Relaxed structures from a DFT study of the reaction HCHO* → CH2* + O* on Rh(111) precovered with 11.9 F per nm²

They can include metastable forms and reference structures, such as a clean host or a free molecule. Learned potentials proposed many of the starting structures, and made any amorphous part.

A slab (F12Rh64), relaxed in rev-vdW-DF2 with the first 32 atoms held:
76
Lattice="10.7803 0 0 -5.3901 9.336 0 0 0 22.5" pbc="T T F"
Rh 0 1.556 6
Rh 2.695 1.556 6
Rh 5.39 1.556 6
Rh 8.085 1.556 6
Rh -1.347 3.89 6
Rh 1.347 3.89 6
Rh 4.043 3.89 6
Rh 6.738 3.89 6
Rh -2.695 6.224 6
Rh 0 6.224 6
Rh 2.695 6.224 6
Rh 5.39 6.224 6
Rh -4.043 8.558 6
Rh -1.348 8.558 6
Rh 1.348 8.558 6
Rh 4.043 8.558 6
Rh 1.347 0.778 8.2
Rh 4.043 0.778 8.2
Rh 6.738 0.778 8.2
Rh 9.433 0.778 8.2
Rh 0 3.112 8.2
Rh 2.695 3.112 8.2
Rh 5.39 3.112 8.2
Rh 8.085 3.112 8.2
Rh -1.347 5.446 8.2
Rh 1.347 5.446 8.2
Rh 4.043 5.446 8.2
Rh 6.738 5.446 8.2
Rh -2.695 7.78 8.2
Rh 0 7.78 8.2
Rh 2.695 7.78 8.2
Rh 5.39 7.78 8.2
Rh 0.008 4.663 10.345
Rh 2.668 0.003 10.403
Rh 5.359 0.023 10.423
Rh 10.759 0.001 10.403
Rh 1.351 2.341 10.379
Rh 6.725 2.313 10.383
Rh 9.428 2.308 10.37
Rh 4.026 2.356 10.402
Rh 2.686 4.699 10.382
Rh 5.382 4.678 10.406
Rh 8.087 4.651 10.418
Rh -1.331 7.012 10.383
Rh 1.349 7.025 10.356
Rh 4.024 6.997 10.366
Rh 6.72 6.998 10.412
Rh 2.676 9.33 10.377
Rh -0.071 1.549 12.548
Rh 2.679 1.55 12.505
Rh 8.107 1.523 12.527
Rh -1.361 3.877 12.524
Rh 1.312 3.913 12.489
Rh 4.061 3.92 12.539
Rh 6.802 3.865 12.542
Rh -2.632 6.151 12.532
Rh 0.013 6.205 12.494
Rh -4.057 8.504 12.549
Rh 4.031 8.545 12.515
Rh 1.318 8.566 12.525
Rh 5.47 1.582 12.587
Rh 5.473 6.173 12.616
Rh 2.71 6.279 12.559
Rh -1.334 8.452 12.574
F 4.079 0.715 14.034
F 1.2 0.718 14.079
F 2.691 3.143 14.053
F 1.147 5.609 14.116
F 6.05 2.855 14.186
F -0.383 3.153 14.157
F 4.592 5.1 14.181
F -1.928 7.18 14.201
F 6.158 7.369 14.195
F 3.449 7.565 14.178
F 8.312 1.372 14.415
F 0.991 8.537 14.397
